First-principles data

the reaction hfac* + HCOOH* → Hhfac* + HCOO* on Ir(100), Hhfac: hexafluoroacetylacetone (enol), hfac: hexafluoroacetylacetonate by harmonic transition-state theory on rev-vdW-DF2 (remark: this method missed its lab check on barriers) -> base-10 logarithm of the per-site forward rate constant in s⁻¹ at 200 °C and unit coverages 11.3, base-10 logarithm of the per-site forward rate constant in s⁻¹ at 300 °C and unit coverages 11.4, base-10 logarithm of the per-site forward rate constant in s⁻¹ at 400 °C and unit coverages 11.5, log₁₀(k_−1/s⁻¹), reverse step, per site with θ = 1 for each reacting adsorbate, T = 300 °C 7.0
In-Ga-Zn oxide (amorphous, 5:1:6 metal atomic ratio), 13 non-hydroxyl O atoms (those within 4 Å of the defect) at interstitial H (charge +1; as a hydroxyl; nearest metals Zn at 2.5 Å, Zn at 2.5 Å, Zn at 2.5 Å, Zn at 2.6 Å and Zn at 2.8 Å) by r²SCAN (remark: not checked against measurements; a learned potential made the glass; includes a lasting rearrangement of the glass; without the cell's charged background, about 0.2 eV higher per unit of positive charge) -> site-averaged initial-state O 1s CLBE shift relative to the same sites without the defect 0.05 eV
AlN(10-10) slab whose top Al atoms each carry one NH2 and whose top N atoms each carry one H, reaction N-H* + N-Ti(NH2)3* → (N)2Ti(NH2)2* + NH3 (condensation; following N-H* + TiCl4 → N-TiCl3* + HCl and then N-TiCl3* + NH3 → N-TiCl2(NH2)* + HCl and then N-TiCl2(NH2)* + NH3 → N-TiCl(NH2)2* + HCl and then N-TiCl(NH2)2* + NH3 → N-Ti(NH2)3* + HCl; the grafted Ti is bonded to one NH and one NH2 of the surface), 0.93 nm² supercell by RPBE//r2SCAN+rVV10 (remark: not checked against measurements; the path ends above the lowest product, and the step's own rise may be far lower) -> overall barrier Eb (biggest climb from any state to a downstream state, up to and including desorption) 0.72 eV
N replacing O near the interface of an amorphous Al2O3 layer on amorphous InGaZn4O7, at a depth of 0.8 Å in amorphous Al2O3 from interface 1, with 2 Al and 1 Zn nearest neighbors by HSE06 (remark: one site in one model; this method missed its lab check) -> isotropic part of the 14N hyperfine tensor at the atom with the largest spin, charge state 0 26.0 MHz
shorted PbTiO3-based FeCAP (P4mm phase, (001) orientation) with Al(001) electrodes, 16 cation planes thick, ending in TiO2 below and PbO above, fcc Al strained to fit the film, abrupt single-domain model, polarized toward the top interface, at the interface that the polarization points away from by r2SCAN+rVV10 (remark: not checked against measurements) -> surface density of contacts between the film's O and the electrode's Al 13.3 per nm², d_min(O_film–Al_electrode) 1.84 Å, mean contact distance d(O_film–Al_electrode) 1.84 Å, surface density of contacts between the film's Ti and the electrode's Al 26.6 per nm², d_min(Ti_film–Al_electrode) 3.00 Å, mean contact distance d(Ti_film–Al_electrode) 3.00 Å
cubic diamond (C), O-Mg pair (O_C–Mg_C), charge +2, spin 1, about C3v symmetry, nucleus: C with 4 C at 1.52 to 1.55 Å, 2.32 Å from the atom with the most spin, mean of 3 alike by r2SCAN on HSE06 geometries (remark: in a test radical the isotropic part was over 25% off the all-electron value) -> isotropic HFCC for ¹³C 13.2 MHz, anisotropic ¹³C HFC A_aniso (A∥ = A_iso + 2A_aniso) 2.69 MHz
SiHCl3* dissociation into SiCl3* and H* on the Si-terminated (112) surface of tetragonal WSi2 with 6.4 preadsorbed Br atoms per nm², surface cell area 1.24 nm² by r2SCAN+rVV10//rev-vdW-DF2 (remark: the same calculation in rev-vdW-DF2 missed its lab check on clean surfaces' barriers; the surface itself rearranges; the layer has a lower arrangement that the search missed; the barrier may be too high, as the path starts above the reactants' lowest state; the layer rearranges into a higher form than its reference, and a lower one may exist) -> ETS − EIS, with the adsorbed reactant as initial state 1.70 eV
the product complex of the gas-phase ligand exchange Al(CH3)2Cl + SiH2I2 → Al(CH3)ClI + SiH2ICH3, singlet by ωB97X-D3(BJ) -> silicon–carbon distance for the bond that the reaction forms 1.85 Å, Si-C Mayer bond order (bond formed by the reaction) 1.17
a-InGaZnO4 obtained at a quenching rate of 270 K ps⁻¹, O atom (neighbours Ga at 1.87 Å (which has 4 O), In at 2.15 Å (4 O), In at 2.21 Å (6 O), In at 2.54 Å (6 O); 3.45 Å from the defect) at an O vacancy holding one H (charge 0; as H on metal; the missing O was bonded to 1 In, 1 Ga and 2 Zn; nearest metals Ga at 1.8 Å, Zn at 1.9 Å, Zn at 2.2 Å, In at 2.4 Å and Zn at 3.4 Å) by LAK on r2SCAN geometries (remark: a learned potential made the glass; it may ionize in a larger cell; this form is never the stable one in HSE06) -> s contribution to the local spin moment in the PAW sphere 0.007 electrons, p component of the local spin magnetization in the PAW sphere 0.043 electrons
RhSi [Pnma], dissolved Pd, rich limits set by the pure elements or spontaneous vacancies, ignoring other compounds by r²SCAN (remark: this method missed its lab check; this route is in doubt) -> activation energy for Rh-vacancy-mediated diffusion at equilibrium under Rh-rich conditions, referenced to the most stable site 5.86 eV, equilibrium activation energy for diffusion by the Rh vacancy mechanism, relative to its most stable site (Si-rich limit) 4.17 eV
Co [Fm-3m], adsorbed atomic C on the (111) surface, unreconstructed, with the B step (close-packed, with a triangular microfacet), on the vicinal (332) surface with terraces 11.3 Å wide, one C per 7.3 Å of step, with C at the step, bonded to 1 Co of the step's foot, 2 Co of the terrace and 2 Co of the step's edge by PBEsol (remark: converged only to about 0.04 eV) -> ΔΦ relative to the clean surface 0.10 eV
near-interface oxygen interstitial in a-HfO2/ML-WS2, 0.1 Å into the monolayer WS2 from interface 1, bonded to 1 S at charge 0, bonded to 1 H + 1 Hf at charge -2 by r2SCAN+rVV10 (remark: one site in one model; the defect moves or rebonds away from this site; its depth differs with its charge; the same calculation in HSE06 missed its lab check) -> effective correlation energy U for defect charge q = -1 -1.66 eV
In-Ga-Zn oxide (amorphous, 3:1:1 metal atomic ratio), O atom (bonded to 2 In and 1 Zn; 3.83 Å from the defect) at an O vacancy holding one H (charge +1; as H on metal; the missing O was bonded to 3 In and 1 Zn; nearest metals In at 2.1 Å, In at 2.2 Å, Zn at 2.6 Å, In at 2.7 Å and Zn at 2.9 Å) by r²SCAN (remark: such values missed their lab check; a learned potential made the glass) -> C_Q(¹⁷O) 6.05 MHz, quadrupolar asymmetry 0.11
zinc-blende GaAs, N-Ga pair (N_As–Ga_As), ground-state structure at each charge state q by DD-r2SCAN (remark: the spin is unsure) -> trap level Et − Ev (0/−1) 0.49 eV, rate of change with pressure of ET − EV for the (0/-1) level -4 meV/GPa, pressure coefficient of EC − ε(0/-1) 117 meV/GPa
a-Ga-Zn-O (cation ratio Ga:Zn = 2:1), Zn atom (with a share of the trapped electrons; neighbours O at 1.95, 1.96 and 2.04 Å; nearest metal Ga at 2.33 Å; 3.9 Å from the defect) at interstitial H (charge -1; as a hydroxyl; nearest metals Zn at 2.3 Å, Ga at 2.4 Å, Zn at 2.9 Å, Ga at 2.9 Å and Ga at 3.1 Å) by r²SCAN (remark: such values missed their lab check; a learned potential made the glass; metals trap two of the electrons; includes a lasting rearrangement of the glass) -> C_Q(⁶⁷Zn) 20.5 MHz, quadrupolar asymmetry 0.21
InAlP2 [P-4m2], F incorporated on the P sublattice (F_P) by r²SCAN -> shortest F–Al bond length, q = -2 1.71 Å, F off-site displacement, q = -2 1.13 Å
α-phase Ga2O3 (R-3c) where H occupies 1.04% of the O sites, dopant density 6.5 × 10²⁰ cm⁻³, without spin-orbit coupling, periodic arrangement of neutral dopant atoms, undoped bulk r2SCAN cell dimensions by LAK on r2SCAN geometries (remark: the same calculation in HSE06 missed its lab check; the Fermi level is uncertain) -> Fermi energy measured from the top of the valence band 4.703 eV
CF2C(O)CHC(CF3)O on Al/Cu-terminated θ-CuAl2(101) by RPBE//rev-vdW-DF2 (remark: the same calculation in rev-vdW-DF2 missed its lab check) -> E_f (vs. H2O(g), CH4(g), HF(g), H2(g)) 10.46 eV
missing arsenic atom near the interface of In0.5Al0.5As coherently grown on In0.5Ga0.5As(001), 6.6 Å from interface 1 on the In0.5Ga0.5As side, at a site with 2 Ga and 2 In nearest neighbours by HSE06 (remark: one site in one model; one charge is only metastable; not converged with the cell's size; this method missed its lab check) -> ε(+1/-1) − E_VBM, In0.5Ga0.5As 0.73 eV, Ec − E(+1/-1), In0.5Ga0.5As -0.21 eV, ε(+1/-1) − E_VBM, In0.5Al0.5As 0.95 eV, Ec − E(+1/-1), In0.5Al0.5As 0.38 eV, ε(0/-1) − E_VBM, In0.5Ga0.5As 0.68 eV, Ec − E(0/-1), In0.5Ga0.5As -0.17 eV
H_i near the interfaces of Hf0.5Zr0.5O2 with a SiO2 interlayer on Si(001), 1.7 Å into the amorphous SiO2 from interface 2, the first interface of SiO2 with Hf0.5Zr0.5O2, bonded to 1 O at charge +1, bonded to 2 Hf at charge -1, Fermi level at the VBM of Si, against H2 molecules by HSE06 (remark: one site in one model; its depth differs with its charge; not checked against measurements) -> formation energy of the -1 charge state 0.80 eV
H-covered (0001) surface of 4H-SiC with steps one bilayer high, band of the Si-H stretch of SiH bonded to three C (one mode per cell) at the reacting site before the step H* + H* → H2(g) (at an atom of a step's edge and the lower terrace's nearest (C-H and Si-H); with very narrow terraces), cell area 2.6 nm² by r2SCAN+rVV10 (remark: not checked against measurements) -> out-of-plane IR intensity per cell 12 km/mol
fluorinated wurtzite ZnO(10-10), with 11.9 F per nm², surface Zn atom (bonded to 2 O and 2 F, and to O of the adsorbate; 2.6 Å below the adsorbate-free surface's top heavy atom) beside reacted hexafluoroacetylacetone (enol) (split into C5HF6O2 (on Zn) and H (on O)), coverage 0.75 per nm² by r2SCAN on r2SCAN+rVV10 geometries (remark: the surface is metastable, as it has a lower form; other products may be lower) -> net Bader charge of the zinc atom in the ground state 1.40 e, final-state partial charge on Zn from Bader analysis, including the charge of the core hole 2.01 e
Ru2Al3 [I4/mmm], vacancy-mediated migration of Zr, Al-site substitutional–vacancy pair, vacancy also on the Al site by r²SCAN (remark: not checked against measurements; a lower, disordered structure isn't counted) -> vacancy–solute binding energy, positive for attraction 0.05 eV
pristine TiN(100), O atom (bonded to S, and to Ti of the surface) of intact adsorbed SOCl2, coverage 0.86 × 10¹⁴ cm⁻² by r2SCAN ΔSCF on r2SCAN+rVV10 geometries (remark: its lab check passed, but had no case like this; partly dissociated, with a bond stretched by over 18%; at best metastable, as a reacted form is lower) -> O 1s binding energy (referenced to the Fermi level, calibrated to one measured line) 531.22 eV
isolated slab with 6 metal-atom layers built from bulk P42/nmc HfO2 in the (101) orientation, planes indexed in a 3.6 × 3.6 × 5.2 Å lattice, bare surfaces, 2 lutetium replacing hafnium and 1 oxygen vacancy per 45 Å² cell, dopants in the middle of the film by r2SCAN+rVV10 (remark: not checked against measurements; includes the doped film's leaving its phase; the k-mesh can miss a band edge; 4f levels left out) -> electron affinity of the surface with the higher vacuum level 3.18 eV
gaseous HfCp(OH)3, name: (cyclopentadienyl)trihydroxohafnium by G0W0@ωB97X-D3(BJ)//ωB97X-D3(BJ) (remark: not checked against measurements) -> IE of occupied level 13, numbered from the top with degenerate levels merged 29.4 eV
In-Ga-Zn oxide (amorphous, 2:3:1 metal atomic ratio), In atom (with a share of the trapped electrons; neighbours O at 2.11, 2.18 and 2.21 Å; nearest metal Ga at 2.63 Å; 3.56 Å from the defect) at interstitial H (charge -1; as a hydroxyl; nearest metals Zn at 2.3 Å, Zn at 2.4 Å, Ga at 2.5 Å, Ga at 2.6 Å and Zn at 2.7 Å) by LAK ΔSCF on r2SCAN geometries (remark: not checked against measurements; a learned potential made the glass; metals trap two of the electrons, and in HSE06 such forms are almost never as stable as charge +1; without the cell's charged background, about 0.2 eV higher per unit of positive charge) -> XPS chemical shift ΔEb of the In 3d level relative to its mean in the defect-free film -0.32 eV
Zn2SnO4 (P4122) with W on 6.25% of the Zn sites (1.5×10²¹ cm⁻³), periodic array of neutral dopants, site beside 6 O, at the undoped r2SCAN lattice, site symmetry 2, no spin-orbit coupling by HSE06 on r2SCAN geometries (remark: not checked against measurements) -> computed band gap Eg of the undoped host 3.226 eV
W-substituted α-Ga2O3 (R-3c) ([W] = 1.3×10²¹ cm⁻³, 3.12% of Ga sites), periodic array of neutral dopants, undoped r2SCAN lattice, site symmetry 3, no SOC by TASK on r2SCAN geometries (remark: not checked against measurements) -> centroid of the minority-spin W d resonance in the conduction band, measured from the valence band maximum 7.26 eV, bottom of the minority-spin tungsten d level in the conduction band above the valence band edge 7.12 eV, top of the minority-spin-channel W d band inside the conduction band, referenced to the VBM 7.50 eV, occupancy f of the W-d level in the CB (minority spin) 0.0 %, percentage of the minority-spin W d level in the conduction band residing on the W atom 65 %
MoSi2 [I4/mmm], Mo on Si's site paired with one Si vacancy by PBEsol + transition-state theory with r2SCAN vibrations (remark: the same calculation in r2SCAN missed its lab check on diffusion in compounds; uses lower magnetic states in which it wasn't relaxed) -> log10 of the defect diffusivity in the basal plane in cm²/s at 300 °C -13.5
Zn4SeS3 [P-43m], Al interstitial defect (Al_i), ordered phase of the alloy by G0W0@r2SCAN + r2SCAN relaxation energies (remark: a lower state may be missing; an unsure finite-size correction; the host's gap may be too narrow; the guest may have taken a host atom's site; not converged with the cell's size; not checked against measurements) -> trap level Et − Ev (+3/+1) 1.94 eV
Ta_1 on Al(100) by r2SCAN+rVV10 (remark: this method missed its lab check on metal adatoms; a lower site may have been missed; the adatom is metastable, as it's lower once it enters or rearranges the surface) -> atomic adsorption energy with respect to the isolated atom (negative means binding) -5.165 eV